At the r2SCAN level, GaAl3PAs3 (space group Amm2) (-3% biaxial strain in the (001) plane) shows a min. optical phonon freq. at Γ (imag. as negative) of 72.09 cm-1, a lattice thermal conductivity at 300 K, averaged over x, y and z of 49.28 W/m·K and a mean phonon thermal conductivity κph at 300 K, excluding phonon-isotope scattering of 50.14 W/m·K.
According to PBEsol, As1 N6 P1 Zn4 (space group Cm) has a min. optical phonon freq. at Γ (imag. as negative) of 123.7 cm-1, a one-third of the trace of the high-frequency dielectric tensor of 5.881 and a n∞ (orientational average) of 2.425.
According to r2SCAN, Cd2 Hg3 S1 Te4 (space group Cm) (ε_[010] = -1.6%, uniaxial) has a min. optical phonon freq. at Γ (imag. as negative) of 15.67 cm-1.
At the PET-OMat-S (machine-learned potential) level, VPdGeSi (space group Pmn21) (on the lattice of HfPdGeSi) shows a min. optical phonon freq. at Γ (imag. as negative) of 80.35 cm-1.
According to PBEsol+D3(BJ), In1 Sb1 Sn1 (space group F-43m) (in the unit cell of InSnBi) has a min. optical phonon freq. at Γ (imag. as negative) of 67.91 cm-1.
At the PBEsol level, Cd5ZnSSe5 (space group R3) shows a min. optical phonon freq. at Γ (imag. as negative) of 35.96 cm-1.
At the r2SCAN level, L12 Pt3Pb (space group Pm-3m) shows a min. optical phonon freq. at Γ (imag. as negative) of 79.47 cm-1.
According to PBEsol, Cs1 I1 O6 Sn1 (space group P312) has a min. optical phonon freq. at Γ (imag. as negative) of 53.25 cm-1, a one-third of the trace of the high-frequency dielectric tensor of 3.099 and a n∞ (orientational average) of 1.760.
According to PBEsol, LaCoBN (space group P4/nmm) has a min. optical phonon freq. at Γ (imag. as negative) of 112.7 cm-1, a phonon-limited in-plane resistivity ρab at 300 K of 25.81 μΩ-cm, a c-axis electron-phonon resistivity at 300 K of 30.02 μΩ-cm, an EPC constant λ of 0.248 and a 300 K electron mean free path of 11.14 nm.
At the LDA level, Hf1 Mg1 Pd2 (space group Fm-3m) (biaxially strained by +3% in the (111) plane) shows a min. optical phonon freq. at Γ (imag. as negative) of 91.41 cm-1.
At the PBEsol level, As4 Ga1 In3 (space group R3m) shows a min. optical phonon freq. at Γ (imag. as negative) of 35.48 cm-1, a lattice thermal conductivity at 300 K, averaged over x, y and z of 13.84 W/m·K, a lattice contribution to the thermal conductivity normal to the c axis at 300 K of 14.22 W/m·K and a mean phonon thermal conductivity κph at 300 K, excluding phonon-isotope scattering of 13.89 W/m·K. Experiment gives Ga0.25In0.75As (alloy, F-43m) a thermal conductivity of 0.08 W/(cm K) (polycrystal, 300 K).
At the r2SCAN level, Cd1 Fr2 H4 (space group I4/mmm) (+5.4% [001]/[110] shear strain) (remark: doubtful: two programs disagree under PBEsol) shows a min. optical phonon freq. at Γ (imag. as negative) of -139.4 cm-1.